Computed values

formula; system; theory; remark; result
reaction Ru(PhEt)(chd)* → Ru(cyclo[CH2CHCHCHCHCH])(PhEt)* + H* on Ru(10-15) precovered with 1.2 PhEt per nm²; 1.69 nm² cell, PhEt: ethylbenzene, chd: 1,3-cyclohexadiene; rev-vdW-DF2; this method missed its lab check on clean surfaces' barriers; "energy of the transition state relative to the gas-phase reactant -4.94 eV; energy of the transition state less that on the clean surface, both relative to the gas 0.31 eV"
bond cleavage in CH3CH2OH* to yield CH3CHOH* and H* on Mo(110) with an acetylacetonate adlayer of 2.3 ligands nm⁻²; 1.75 nm² cell, acac: acetylacetonate; rev-vdW-DF2; "this method missed its lab check on clean surfaces' barriers; the layer has a lower arrangement that the search missed; any barrier to entering the layer is left out"; energy of the transition state relative to the gas-phase reactant 0.14 eV
the reaction Ir(acac)(CO)2* → Ir(acac)(CO)* + CO* on Ir(211) precovered with 1.6 acac per nm²; 1.82 nm² cell, acac: acetylacetonate; optB88-vdW//rev-vdW-DF2; "the same calculation in rev-vdW-DF2 missed its lab check on clean surfaces' barriers; the layer has a lower arrangement that the search missed; the layer rearranges into a higher form than its reference, and a lower one may exist; the search may have missed a lower arrangement of the layer; the top lies below the separated reactants or products"; "energy of the transition state relative to the gas-phase reactant -3.48 eV; energy of the transition state less that on the clean surface, both relative to the gas 0.76 eV"
the reaction H2O2* → OOH* + H* on Rh(111) precovered with 1.9 (MeCp) per nm²; 1.57 nm² cell; optB88-vdW//rev-vdW-DF2; "the same calculation in rev-vdW-DF2 missed its lab check on clean surfaces' barriers; any barrier to entering the layer is left out"; energy of the transition state relative to the gas-phase reactant -0.26 eV